rock-salt yttrium(III) nitride in #225 by r²SCAN => electron effective mass 0.21 electron masses
Ti2Ge in I4/mcm, (101) surface, 3.9 Å film by HISS => density of states within about 0.2 eV of the Fermi level 0.420 states/eV per atom
Sc3PdO in Cmcm, S substituting for O, 1 in 6 by HSE => density of states within about 0.4 eV of the Fermi level 0.583 states/eV per atom
Au4Li2Pd in Immm by PET-MAD-S 1.6 (machine-learned potential) => bulk modulus 98 GPa
yttrium platinum borocarbide in #139 by GGA-PBEsol => formation energy -0.6 eV per atom
Au<sub>4</sub>Si in #20, (001) surface plane, slab thickness = 11.7 Å by r²SCAN => mean distance to the nearest neighbour 2.470 Å, distance between the film's outermost nuclei 9.230 Å, shortest distance between two atoms 2.424 Å
Mg<sub>2</sub>YAu in #63, (010) surface plane, slab thickness = 15.2 Å by r²SCAN => surface energy 1.0 J/m²
Pb<sub>4</sub>SnS<sub>5</sub> in #12 by mBEEF => calculated smallest direct gap 0.587 eV
Ti<sub>4</sub>CuGaN<sub>2</sub> in #187, Co<sub>Cu</sub>, site fraction 1/4 by r²SCAN => lattice constant a 2.974 Å, lattice constant c 13.07 Å, mean distance from the doped site to its 12 nearest neighbours 2.807 Å, change in volume per atom -0.951 %
BaCaCuAl in #160, In<sub>Al</sub>, site fraction 1/7 by DFT-LDA (remark: doubtful: it includes the strain energy of another functional's geometry) => substitution energy -0.1 eV
BiB2O4F in P32, Zn substituting for B (next to 1 F and 3 O), 1 in 6 by TM => net spin moment of the cell 1 μB, largest spin moment on one atom 0.477 μB
Pu<sub>2</sub>TaRh<sub>9</sub> in #164 by PET-OMat-S (machine-learned potential) => volume 16 Å³ per atom